Crystal; System; Method; Remark; Height of the middle anion above the metals' mean at s = 5.31 Å [Å]
an α-In2Se3-type monolayer of In2S3; at -2% biaxial strain, uniform polarization reversal at fixed lattice, starting with the fourfold metal below and sixfold above, s is the path length over all atoms; r2SCAN+rVV10; not checked against measurements; -0.36